DFT results

ordered Hf0.5Zr0.5Cu3 in R-3
functional: DFT-PBEsol
lowest zone-center optical phonon frequency (negative if imaginary): 57.55 cm-1

Sb6Se4Te5 in C2/m
functional: r2SCAN+D3(BJ)
formation energy: -0.2 eV per atom

Ge3O4 (010) in Pbam, thickness t = 8.4 Å
functional: DFT-HSE06
theoretical minimum direct band gap: 2.820 eV

InGaTe2, Pb substituting for In in a sheet, 1 in 9
functional: DFT-r2SCAN
remark: doubtful
conduction band minimum below the vacuum level: 4.4 eV

Pt2NiCuAl6 (11-20) in P3m1, thickness t = 8.3 Å
functional: DFT-PBEsol
specific surface energy: 1.6 J m⁻²

RbTlI2 in R3m
functional: MACE-MPA-0 (machine-learned potential)
formation energy: -1.2 eV per atom

In2S in R-3m, thallium-for-indium substitution (3-fold site), substitution level 1/16
functional: MS0
electronic DOS in a window of about ±0.4 eV centered on the Fermi energy: 0.315 states/eV per atom

Y3Ag2Al (110) in P4/mmm, thickness t = 7.5 Å
functional: DFT-r2SCAN
mean nearest-neighbour (NN) spacing: 3.061 Å
z_max − z_min of the slab's atomic positions: 5.138 Å
shortest nearest-neighbor distance: 2.945 Å

HfZrAuAg in P4mm, neutral zirconium antisite on the hafnium site, 32-atom cell, chemical potentials of the pure elements
functional: DFT-PBEsol
formation enthalpy: 0.0 eV

Th2NBiO in I-4m2
functional: DFT-HSE06
theoretical minimum direct band gap: 0.921 eV

In2SeS in P63mc
functional: HSE06+D3
mean atomic volume: 29 A^3/atom

NbWMoS6 in P3m1
functional: r2SCAN+D3(BJ)
unit cell dimension a: 3.224 Å
length of lattice vector c: 18.24 Å

V7Al in R-3m, thallium-for-aluminum substitution, substitution level 1/4
functional: vdW-DF3-opt1
remark: doubtful: it includes the strain energy of another functional's geometry
ΔE_sub: 1.6 eV

TaNi3, film, in (0001) orientation,, ≈13 Å thick, Ni → Fe substitution at the outermost Ni sites
functional: PBEsol+DMFT
maximum PM-phase persistent d-shell moment: 1.128 μ_B
maximum short-time (τ = 0) d-shell moment: 2.054 μ_B
effective mass enhancement: 2.199

half-Heusler NiMnSb (110), thickness t = 10.3 Å
functional: DFT-PBEsol
work function: 4.5 eV

SrFeN2 (110) in P2_1/c, thickness t = 8.8 Å
functional: r2SCAN+rVV10
work function: 2.0 eV

PdCu2Sn2 in P-6m2, lithium-for-palladium substitution, substitution level 1/6
functional: DFT-r2SCAN
electronic DOS in a window of about ±0.4 eV centered on the Fermi energy: 0.310 states/eV per atom

Au5Ag4Al in P4/mmm, mercury-for-aluminum substitution, substitution level 1/4
functional: DFT-r2SCAN
electronic DOS in a window of about ±0.4 eV centered on the Fermi energy: 0.261 states/eV per atom

ordered RuGe0.125Si0.875 in P4/mmm, neutral missing ruthenium atom (next to 8 Si), 32-atom cell, chemical potentials of the pure elements
functional: MACE-MPA-0 (machine-learned potential)
formation enthalpy: 2.3 eV

V3AsN in Cmcm, phosphorus-for-nitrogen substitution, substitution level 1/6
functional: DFT-PBEsol
ΔE_sub: 2.9 eV

CdAlSbSe (11-20) in R3m, thickness t = 6.5 Å
functional: DFT-r2SCAN
ionization potential (IP): 5.5 eV

zinc-blende InAs, silicon-for-arsenic substitution, substitution level 1/16
functional: PET-OMat-S+D3(BJ) (machine-learned potential)
ΔE_sub: 1.3 eV

MoSn5 in I4/mcm
functional: PET-OMat-S (machine-learned potential)
formation energy: 0.0 eV per atom

Cs2NH5 (010) in Cm, thickness t = 4.4 Å
functional: PET-MAD-S 1.6+D3(BJ) (machine-learned potential)
specific surface energy: 0.2 J m⁻²